Compound  Space group  Case  Functional  Remark  Result
insertion channel of the gas-phase SiF2 + MoOCl4 reaction leading to MoO(SiClF2)Cl3  -  -  PW6B95-D3(BJ)//ωB97X-D3(BJ)  the same calculation in ωB97M-V missed its lab check on transition metals' reaction enthalpies  ΔH_rxn at 298 K -193.1 kJ/mol
Si0.5Ge0.5(100) (2×1) reconstruction with one H on each atom of the dimers  -  etch step (*Si)GeH3 + H(g) → *Si• + GeH4(g) (H• breaking the last Ge-Si back bond, from the Ge side; once the site has reacted with 2 H2), initial bond lengths at one Ge site: Ge–H 1.53, 1.53, 1.54 Å, Ge–Si 2.39 Å, cell area 1.22 nm²  r2SCAN+rVV10  not checked against measurements; one random arrangement of the alloy  reaction energy from the separated reactants to the separated products -1.21 eV; reaction energy to the adsorbed products, referenced to the separated reactants, excluding desorption -1.46 eV; reaction energy of the product desorption step 0.25 eV
amorphous InGaZnO4 of low density (4.75 g/cm³)  -  O atom (bonded to 1 In and 2 Ga; 2.72 Å from the defect) at an O vacancy (charge 0; the missing O was bonded to 2 In and 1 Ga; nearest metals Ga at 1.6 Å, In at 1.8 Å, In at 2.4 Å, Ga at 3.4 Å and In at 3.6 Å)  r²SCAN  not checked against measurements; a learned potential made the glass; with the core hole its sign may differ  O 1s binding energy shift in the initial-state approximation, relative to the O mean in the pristine film 0.33 eV; initial-state ΔBE(O 1s) vs. the same atom without the defect 0.14 eV
amorphous In-Zn oxide (In:Zn = 1:2)  -  O atom (bonded to 1 In and 2 Zn; 3.73 Å from the defect) at interstitial H (charge -1; as a hydroxyl; nearest metals Zn at 2.4 Å, Zn at 2.5 Å, In at 2.6 Å, In at 2.6 Å and In at 2.8 Å)  r²SCAN  such values missed their lab check; a learned potential made the glass; it may ionize in a larger cell; metals trap two of the electrons, and in HSE06 such forms are almost never as stable as charge +1; includes a lasting rearrangement of the glass  C_Q (e²qQ/h) of ¹⁷O 3.82 MHz; quadrupolar asymmetry parameter η_Q 0.56
electron-impact ion-pair formation of Y⁺ and H⁻ from gas-phase YH  -  -  CCSD(T)//ωB97X-D3(BJ)  not checked against measurements; a ground state's spin is unsure  minimum energy thermochemically required for the reaction at 0 K 8.24 eV
amorphous HfO2 with 6.7 OH per nm²  -  surface O atom (bonded to 3 Hf; 3.9 Å below the adsorbate-free surface's top heavy atom) beside intact adsorbed Sn(NMe2)4, coverage 0.84 per nm²  r2SCAN on r2SCAN+rVV10 geometries  one small patch, and a learned potential made the glass; at best metastable, as a reacted form is lower; a bond of the surface opens  ground-state partial charge on O from Bader analysis -1.27 e; atoms-in-molecules (AIM) charge on O with the core vacancy present and its charge counted -0.78 e
Al0.75Sc0.25N (wurtzite), Mg content 8.33% and Ti content 8.33% of cation sites  -  σ = 0, monodomain, single SQS configuration, Al28Sc12Ti4Mg4N48  r²SCAN  not checked against measurements  piezoelectric modulus e33 2.46 C/m2; piezoelectric modulus e31 -0.66 C/m2; piezoelectric modulus e15 -0.21 C/m2; piezoelectric modulus e31,f of a laterally clamped film -2.22 C/m2
(0001)-oriented α-quartz SiO2 taken from a bare surface of siloxane bridges to a loading of 7.0 adsorbed HCl per nm²  -  cell area 1.44 nm²  r2SCAN+rVV10  a rebuilt layer, which a real surface needn't reach  mean net atomic charge (Bader) before modification, surface Si that gains 1 added Cl neighbors 3.35 e; mean QTAIM (Bader) atomic charge of surface Si in the modified surface, 1 added Cl attached 3.29 e; average initial length of the Si–O back bonds left unbroken by the modification, for surface Si atoms that bond to 1 added Cl 1.606 Å; ⟨d(Si–O)⟩ of the intact back bonds after modification for surface Si bonded to 1 of the added Cl atoms 1.608 Å
an isolated pair of neutral Ga and Ru atoms  -  lowest electronic state found, relative to the separate atoms  scalar-relativistic Hartree-Fock  not checked against measurements  interaction energy at a separation of 0.7 Å 614.3 eV; interaction energy at a separation of 0.8 Å 368.3 eV; interaction energy at a separation of 0.9 Å 231.0 eV; interaction energy at a separation of 1 Å 147.7 eV; interaction energy at a separation of 1.1 Å 95.39 eV; interaction energy at a separation of 1.2 Å 62.34 eV
aqueous [In(C4H4O6)(OH)(H2O)2]  -  distorted octahedral, singlet, ligand bound by 1 alcohol OH and 2 carboxyl O, protonated at alcohol O and coordinated alcohol O; ligand, in any protonation state: L-tartrate  ωB97M-V/SMD//B3LYP-D4 with no outer waters  -  lowest Wiberg bond index (WBI) among the In–carboxyl O bonds 0.35; largest Wiberg index of the In–O bonds to carboxyl donor atoms 0.36; Wiberg bond order from In to the ligand's alcohol OH 0.24; WBI(In–OH) 0.61; lowest In–O(H2O) WBI 0.27; highest Wiberg bond index (WBI) between In and a coordinated water molecule 0.28
amorphous organosilicate dielectric (SiCOH) containing one -CH3 group per silicon atom (simulated as Si22C22O33H66)  -  one triplet O2 molecule, most stable site in a single supercell, center 2.71 Å from the nearest unperturbed host atom, shortest guest–host distance d(O–H) = 2.53 Å  r2SCAN+rVV10  not checked against measurements; the glass is a bond-switching model; the search can miss sites where the gas takes an electron or reacts  insertion energy (from the gas phase, negative when bound) -0.25 eV; zero-point vibrational energy (ZPVE) correction to the solution energy 0.02 eV
anatase TiO2 with 1 Y for Ti and 1 Sb for Ti in 8 formula units  -  lowest arrangement found, stress-free, space group Cm, the ideal anatase cell's axes a ≤ b  LDA  the same calculation in PBEsol on the r2SCAN+rVV10 structure missed its lab check  ε_∞ along a 5.73; relative permittivity at optical frequencies for E ∥ b 5.85; high-frequency dielectric constant along c 5.31
isolated neutral Mn–Nb atom pair  -  unrestricted formalism, lowest electronic state obtained  scalar-relativistic r2SCAN  spin-contaminated, so the true ground state's may differ  number of excess majority-spin electrons at a distance of 1.2 Å 0.00; number of excess majority-spin electrons at a distance of 1.3 Å 0.00; number of excess majority-spin electrons at a distance of 1.4 Å 0.00; number of excess majority-spin electrons at a distance of 1.5 Å 0.00; number of excess majority-spin electrons at a distance of 1.6 Å 0.00; number of excess majority-spin electrons at a distance of 1.8 Å 0.00
SiGe (F-43m) at a substitutional In doping level of 7.3×10²⁰ cm⁻³ (Ge-site dopant fraction x = 3.12%)  -  ordered alloy, neutral dopants in a periodic supercell, undoped r2SCAN lattice parameters, without SOC  TASK on r2SCAN geometries  not checked against measurements  hole Fermi energy measured down from the top of the valence band 0.306 eV; height of the conduction-band minimum (CBM) above the Fermi energy 1.293 eV
a-Si3N4 slab terminated by NH2 (4.3 nm⁻²) and NH (4.3 nm⁻²)  -  HfCl4 adsorbed on a full inhibitor layer of benzotriazole (bound by benzotriazole + NH2* → C6H4N3* + NH3; 3.4 per nm²), less one molecule per cell,, supercell area of 1.16 nm²  transition-state theory on HSE06-D3(BJ)//r2SCAN+rVV10  not checked against measurements; one patch of a glass that a learned potential made; the slab has a lower form; with estimated vibrations  Arrhenius activation energy for molecular desorption (250 °C) 1.55 eV; log10 k_des (k_des in s⁻¹) for desorption of the intact molecule at 150 °C 0.3; log10 k_des (k_des in s⁻¹) for desorption of the intact molecule at 250 °C 3.9; log10 k_des (k_des in s⁻¹) for desorption of the intact molecule at 350 °C 6.3
a-Al2O3 functionalized with OH at 7.2 groups/nm²  -  surface O atom (bonded to H, and to Si of the adsorbate; donating an H bond to O; 1.2 Å below the adsorbate-free surface's top heavy atom) beside reacted SiH2 (turned into H3OSi (with OH from the slab, on Al)), adsorption density 0.90 nm⁻²  r2SCAN on r2SCAN+rVV10 geometries  one small patch, and a learned potential made the glass; the surface is metastable, as it has a lower form; other products may be lower  ground-state partial charge on O from Bader analysis -1.49 e; atoms-in-molecules (AIM) charge on O with the core vacancy present and its charge counted -0.89 e
Ta(CH3CH(CH2)CH3)F4(ad) → TaF4(ad) + CH3CH(CH2)CH3(ad) on Al3Ta(110) (Al-terminated)  -  -  harmonic transition-state theory on optB88-vdW//rev-vdW-DF2  the same calculation in rev-vdW-DF2 missed its lab check on barriers; the barrier may be too low, as DFT didn't follow the whole path  decadic logarithm of the forward rate coefficient in s⁻¹ at 200 °C 7.4; decadic logarithm of the forward rate coefficient in s⁻¹ at 300 °C 8.3; decadic logarithm of the forward rate coefficient in s⁻¹ at 400 °C 9.0; log10 of the reverse rate coefficient in s⁻¹ per surface site at 300 °C, for unit coverages of the reacting species 5.4
GaN (wurtzite), La content 33.3% of cation sites  -  fully relaxed, single Ga32La16N48 SQS  r2SCAN+rVV10  not checked against measurements  static relative permittivity ε_r normal to c at constant strain 17.58; static dielectric tensor component ε_33 at fixed strain 19.72
the reaction I2* → 2 I* on Al-terminated Al3Ti(110)  -  -  harmonic transition-state theory on r2SCAN+rVV10//rev-vdW-DF2  the same calculation in rev-vdW-DF2 missed its lab check on barriers; no saddle, as the path falls straight to the products; a reactant or product has no intact minimum  log10 of the reverse rate coefficient in s⁻¹ per surface site at 300 °C, for unit coverages of the reacting species 6.9
EI fragmentation TaF2(OH) + e⁻ → [OH]⁺ + TaF2 + 2e⁻ (gas phase)  -  -  r2SCAN-D4//ωB97X-D3(BJ)  not checked against measurements; a ground state's spin is unsure  minimum energy thermochemically required for the reaction at 0 K 18.36 eV
AlMe2Cl adsorbed on GaN(0001), with NH2 on three in four of the top Ga atoms and NH3 on the rest  -  coverage 0.95 per nm², intact  HSE06-D3//r2SCAN+rVV10  not checked against measurements; the slab has an unscreened polarization field  adsorption energy with respect to 1/2 (AlMe2Cl)2(g) -0.75 eV
thermal atomic layer deposition of RhSi from Rh(CH2CHCH2)(CO)2, SiH4 and H2, in that order, on the silicon-terminated RhSi(011) surface (MnP structure, b < a < c)  -  doses: 10 Pa for 2 s then 100 Pa for 10 s then 100 Pa for 10 s, with 5 s purges  a mean-field microkinetic model on rev-vdW-DF2 (worse than guessing on published processes)  this model missed its lab check; growth from the precursor alone may be false; the model has no sink for the precursor's carbon, so any that stays limits growth; unlimited, CVD-like growth from an endless supply of gas, with solid C favoured  net per-cycle Rh growth at 400 °C 42 atoms/nm²; net per-cycle Si growth at 400 °C 56 atoms/nm²
4H-carborundum  -  (F_{C}–P_{Si}) defect complex, 4H polytype, charge 0, C1 symmetry, local vibrational mode: the only one, mostly of atoms other than the defect's F and P, in a phonon gap  HSE06 at r2SCAN's lattice  its lab check passed, but had no case like this  harmonic vibrational wavenumber 724 cm⁻¹
bare Ir(111)  -  F atom (in F5Mo; bonded to Mo, and to Ir of the surface; one of 2 alike) of the adsorbed product of the step MoF6 → MoF5* + F*, coverage 0.98 per nm²  RPBE ΔSCF on r2SCAN+rVV10 geometries  not checked against measurements; the product may have lower forms  BE(F 1s) + Φ(adsorbate-free surface) − BE(F 1s, F bonded to Mo in MoF6 gas) -4.51 eV
the gas-phase dissociative ionization e⁻ + ReF3 → ReF2 + F⁺ + 2 e⁻  -  -  ωB97M-V//ωB97X-D3(BJ)  not checked against measurements; unsure, as CCSD(T) disagrees  minimum energy thermochemically required for the reaction at 0 K 22.25 eV
hexagonal lanthanum sesquioxide  -  (v_{O}–H_{i}) defect complex, charge -2, spin 3/2, on the O site with 4 La at a mean 2.39 Å, about C3v symmetry, nucleus: O with 6 La at 2.68 to 2.83 Å, 6.52 Å from the atom with the most spin, mean of 3 alike  r2SCAN on HSE06 geometries  the ground state is unsure; in a test radical the isotropic part was over 25% off the all-electron value  ¹⁷O hyperfine coupling (A_xx + A_yy + A_zz)/3 -2.20 MHz; uniaxial hyperfine constant b of the oxygen-17 nucleus (A∥ = a + 2b) -0.36 MHz
third transition state in the aqueous cleavage of the Si-O bond of Si(OH)F2-OSiH3 (a cluster model of SiO2) by NH2OH (by its O)  -  3 further explicit waters, etchant at 1 mol/L, associative path; at this point: 3 H transfers  ωB97M-V/SMD//B3LYP-D4  -  Wiberg bond order between the central Si and the leaving O 0.50; q_IAO(central Si) 1.87 e; IAO charge q(O) of the leaving atom -0.98 e
α-gallium sesquioxide  R-3c  vacancy on the O sublattice, uncharged defects at 1E20/cm3, mean over crystal directions  PBEsol (partly with r2SCAN force constants) + T-matrix and Boltzmann transport  the same calculation in r2SCAN missed its lab check; may not be converged in the phonon mesh; the change in the bonds probably reaches beyond the atoms calculated; a lower structure may have been missed; this charge state may not be the stable one  κ_L at 200 K 21.3 W/(m·K); κ_L at 400 K 9.98 W/(m·K); κ_L at 600 K 6.69 W/(m·K)
surface reaction H2(ad) → 2 H(ad) on Ru(0001) with coadsorbed acetylacetonate (acac) at 2.5 nm⁻²  -  1.59 nm² cell, acac: acetylacetonate  r2SCAN+rVV10//rev-vdW-DF2  the same calculation in rev-vdW-DF2 missed its lab check on clean surfaces' barriers; the clean surface's cell may differ in width  TS energy shift, covered minus clean surface, gas-referenced 0.11 eV
Ta-doped 2H-WS2 (P63/mmc) with 3.12% of W sites substituted (5.7×10²⁰ cm⁻³)  -  layered bulk crystal, periodic neutral dopants, pristine r2SCAN+rVV10 cell, no SOC  HSE06 on r2SCAN+rVV10 geometries  not checked against measurements  hole Fermi energy measured down from the top of the valence band 0.358 eV; height of the conduction-band minimum (CBM) above the Fermi energy 1.845 eV
vapor-phase elimination of atomic Cl from TiCl2(NH3) to give TiCl(NH3)  -  -  r2SCAN-D4//ωB97X-D3(BJ)  not checked against measurements; a ground state's spin is unsure  ΔE_diss(0 K) 5.11 eV
the reaction Mo(N(CH3)2)2* + H* → Mo(N(CH3)2)* + HN(CH3)2* on Mo(111)  -  -  harmonic transition-state theory on RPBE//rev-vdW-DF2  -  log10 of the reverse rate coefficient in s⁻¹ per surface site at 300 °C, for unit coverages of the reacting species 6.6